Simulation summary

crystal & symmetry & functional & crystal density [g/cm^3] & average nearest-neighbor distance [angstrom] & unit-cell edge length a [angstrom] & length of lattice vector b [angstrom] & c-axis lattice parameter [angstrom] & conventional unit-cell parameter β [°] \\
\hline
Al$_{2}$B$_{2}$N$_{3}$As & Cm, monoclinic & DFT (PBEsol) & 3.409 & 1.629 & 14.23 & 2.695 & 5.061 & 104.8 \\